vdW-DF-cx run on trigonal RuCoNi (space group P3m1, #156) finished: net magnetic moment μ = 0.51 μ_B/atom
DFT (PBE) run on cubic Co (space group Fm-3m, #225) finished: net magnetic moment μ = 1.64 μ_B/atom; vs measured: saturation moment per atom = 1.7 μB (fcc, bulk phase value)
DFT (PBE) run on Fe, slab cut parallel to the (111) plane, ~8 Å thick, outermost Fe replaced by Ag finished: net magnetic moment μ = 2.03 μ_B/atom
DFT (LDA) run on Fe2CoNi (space group P4/mmm) finished: net magnetic moment μ = 1.90 μ_B/atom
DFT (PBEsol) run on (100) Cu2Sb-type MnAlGe surface, 3.8 Å thick film finished: net magnetic moment μ = 0.96 μ_B/atom
PBE+D2 run on trigonal NiGa2S4 (space group P-3m1, #164) (remark: not the ground state) finished: net magnetic moment μ = 0.29 μ_B/atom
DFT (PBEsol) run on (10-10) hexagonal MnPdGe surface (space group P-62m, #189), 4.1 Å thick film finished: net magnetic moment μ = 1.33 μ_B/atom
DFT (PBEsol) run on CoFe, slab cut parallel to the (110) plane, ~8 Å thick finished: net magnetic moment μ = 2.22 μ_B/atom